DFT results

When the La_Zr defect in tetragonal ZrS (zirconium monosulfide) (space group P4/nmm, No. 129) (1 in 16) is calculated with vdW-DF3-opt2 (remark: doubtful: it includes the strain energy of another functional's geometry), the energy of substitution is -0.41 eV. When B substituting for Al (site 1 of 2) in In5Al2Sb7 (space group Cm) (1 in 6) is calculated with r²SCAN, the a-axis length is 7.842 angstrom, the b is 4.526 angstrom, the c lattice constant is 26.04 angstrom, the mean dopant-site bond length (CN = 4) is 2.417 angstrom and the lattice volume change on a per-atom basis is -1.826 %.